{"compound": "ZrSOI2", "space_group": "P-1, #2", "method": "PBE0", "remark": "doubtful: it includes the strain energy of another functional's geometry", "energy relative to the composition-weighted average of ZrS2I2 and ZrO2I2 in their P-1 forms [meV atom⁻¹]": -72.62}
{"compound": "Zr2S3OI4", "space_group": "P1", "method": "rev-vdW-DF2", "energy relative to the composition-weighted average of ZrS2I2 and ZrO2I2 in their P-1 forms [meV atom⁻¹]": -30.40}